When the initial uptake of HfCl4 after the inhibitor bis(dimethylamino)dimethylsilane (100 Pa; a layer with a one-molecule gap in each cell wherever it stays) on amorphous WO3 surface (4.1 OH nm⁻²) representing the native oxide on W compared with the amorphous SiO2 surface (4.1 OH nm⁻²) (P_prec = 10 Pa) is calculated with transition-state theory on optB88-vdW//r²SCAN+rVV10 (no better than guessing on published processes) (remark: r2SCAN+rVV10 missed its lab check on sticking probabilities; first steps on ideal surfaces, not a film's selectivity; one patch of a glass that a learned potential made; the slab has a lower form; this approach missed its lab check on selectivity; uptake on SiO2 may be too high; uptake on oxidised W may be too high), the log10 of the uptake rate on oxidised W over that on SiO2 at 150 °C is 0.1, the log10 of the uptake rate on oxidised W over that on SiO2 at 250 °C is 0.5 and the log10 of the uptake rate on oxidised W over that on SiO2 at 350 °C is 1.0.